At the TM level, a neutral Co monovacancy (VCo) in CoGaSc2 [Fm-3m] (32-atom supercell) (remark: not the ground state) shows a density of states within about 0.4 eV of the Fermi energy of 0.573 states/eV per atom, a spin polarization near E_F of 10.00 %, a cell spin magnetic moment of 7.374 Bohr magnetons and a largest on-site spin moment of 1.531 Bohr magnetons.

At the optPBE-vdW level, neutral O at an interstitial site (O_i) in AgIrRu6 [P4/mmm] (32-atom supercell) shows a density of states within about 0.4 eV of the Fermi energy of 1.112 states/eV per atom.

At the WC level, a Pd-on-Co substitution (PdCo) (site 4 of 7) in Co7Cu4Ni [P3m1] (dopant: Pd, 14.3%) shows a density of states within about 0.4 eV of the Fermi energy of 0.805 states/eV per atom, a spin polarization near E_F of -44.97 %, a cell spin magnetic moment of 10.32 Bohr magnetons and a largest on-site spin moment of 1.761 Bohr magnetons.

According to r²SCAN+SOC, a neutral Ti monovacancy (VTi) in GeTaTi [P31m] (27-atom supercell) has a density of states within about 0.4 eV of the Fermi energy of 0.443 states/eV per atom.

At the r²SCAN+D3(BJ)-ATM level, a neutral Cu interstitial in ZrTa2Pt2Se10 [P3m1] (45-atom cell) shows a density of states within about 0.4 eV of the Fermi energy of 0.218 states/eV per atom.

At the DFT (r2SCAN) level, a Pb-on-Al substitution (PbAl) in Al2La3O7 [I4/mmm] (1 out of 8) shows a density of states within about 0.4 eV of the Fermi energy of 0.093 states/eV per atom.

At the WC level, a neutral Sb monovacancy (VSb) in PSb2Sc6 [P-62m] (27-atom supercell) (remark: doubtful: the average over energy may be far from the value at the Fermi level itself, and can even change the other way) shows a density of states within about 0.4 eV of the Fermi energy of 1.220 states/eV per atom.

According to DFT (r2SCAN), an Ir-on-In substitution (IrIn) in B1 InP (dopant: Ir, 25%) has a density of states within about 0.4 eV of the Fermi energy of 0.349 states/eV per atom.

According to hybrid DFT (HSE06), an As-on-Ge substitution (AsGe) in Ge4IrRh [Fddd] (1 out of 16) has a density of states within about 0.4 eV of the Fermi energy of 0.295 states/eV per atom.

At the DFT (PBEsol) level, Cr3CoB2 [Fmm2] shows a density of states within about 0.4 eV of the Fermi energy of 0.677 states/eV per atom.

According to MS0, neutral Se on the S site (SeS) (site 2 of 2) in Hf4S2Se5Te [P3m1] (48-atom supercell) has a density of states within about 0.4 eV of the Fermi energy of 0.141 states/eV per atom.

At the DFT (PBEsol) level, Al substituting for In in Hf3InN2 [P63/mmc] (1 in 6) shows a density of states within about 0.4 eV of the Fermi energy of 0.438 states/eV per atom.